HSE06@PBE run on Y2TaNbO8 (C2), N substituting for O (site 2 of 4), 6.25% N finished: computed maximum bandgap in the neighbourhood of the Fermi energy = 2.967 eV, computed electronic gap between occupied and empty levels = 2.002 eV, net magnetic moment of the simulation cell (spin only) = 1 μB, largest atomic spin magnetic moment = 0.241 μB
DFT (LDA) run on Ga8TeSe7 (P3m1) finished: computed maximum bandgap in the neighbourhood of the Fermi energy = 0.406 eV, computed electronic gap between occupied and empty levels = 0.406 eV